First-principles data

optB88-vdW gives half-Heusler hafnium nickel tin (-3% [111] uniaxial strain) a lowest optical-branch frequency at the BZ center (negative for an imaginary mode) of 163.1 cm-1. PBEsol gives RuPdZnPb [P4mm] ((001) plane strained biaxially by +1.6%, remaining dimensions unchanged) a lowest optical-branch frequency at the BZ center (negative for an imaginary mode) of 77.55 cm-1.